Simulation summary

formula & symmetry & theory & remark & mixing enthalpy with respect to Pnma SrBr2 and Pnma SrCl2 [meV per atom] \\
\hline
ordered SrBr0.25Cl1.75 & Pm & WC & doubtful: it includes the strain energy of another functional's geometry & 4.196 \\
ordered SrBr1.75Cl0.25 & Pm & WC & doubtful: it includes the strain energy of another functional's geometry & 2.061 \\